Task: estimate the DFT-PBEsol result for TaV₃N₄ (space group Pmm2) (remark: doubtful).
Answer: heat of formation -1.35 eV/atom

Q: What does RPBE give for Co₅Ni₃SiGe₃ (space group P3m1) (at 12 GPa)?
A: The magnetic moment per atom is 0.07 Bohr magnetons per atom.